Simulation summary

Compound & Symmetry & System & Theory & Remark & Result \\
\hline
TiN(111)/orthorhombic Hf$_{0.5}$Zr$_{0.5}$O$_{2}$/TiN(111) stack & - & Ti atom (bonded to 2 O at 1.97 to 2.21 Å, 3 N at 1.99 to 2.10 Å and 1 F at 2.22 Å; bonded to the added F; in the electrode's outer plane that the polarization points towards) at interstitial F (1.1 Å outside the electrode's outer plane that the polarization points towards) in a stack & LAK ΔSCF on r2SCAN geometries & atoms' shifts narrowly missed their lab check; one small model of the interface; the stack's own moments are left out & ΔBE (Ti 2p, same atom, with defect minus without) 0.05 eV \\
monoclinic HfO2 & P21/c & Ti on Hf's site next to interstitial Li, charge +1, atom: Ti with 7 O at 1.91 to 2.49 Å and 1 Li at 2.37 Å, part of the defect & PBEsol ΔSCF on r2SCAN geometries & such values missed their lab check, which had only other elements & Ti 2p core-level shift with respect to Ti_Hf in the 0 charge state 0.22 eV \\
m-zirconia & - & magnesium-for-zirconium substitution paired with a titanium-for-zirconium substitution (MgZr–TiZr), charge 0, atom: Ti with 7 O at 1.81 to 2.47 Å, part of the defect & PBEsol ΔSCF on r2SCAN geometries & such values missed their lab check, which had only other elements & Ti 2p core-level shift with respect to Ti_Zr in the 0 charge state -0.20 eV \\
4H-silicon carbide & - & titanium-for-silicon substitution paired with an oxygen interstitial defect ($\mathrm{Ti_{Si}}$–$\mathrm{O_{i}}$), 4H polytype, charge -2, on the Si site with 4 C at 1.88 to 1.89 Å, atom: Ti with 1 O at 1.90 Å and 4 C at 2.06 to 2.11 Å, part of the defect & HSE06 ΔSCF on r2SCAN geometries & such values missed their lab check, which had only other elements & Ti 2p core-level shift with respect to Ti_Si in the 0 charge state -0.84 eV \\